Simulation summary

Q: What does r2SCAN give for a (310)-oriented surface of rutile palladium(IV) oxide (O-terminated, with a half-occupied layer of Pd, O and O beneath)?
A: The work function φ is 7.2 eV.